DFT results

GW (G0W0@r2SCAN) gives MnAl$_2$SnO$_6$ in R3 a calculated band gap E$_g$ of 3.4 eV.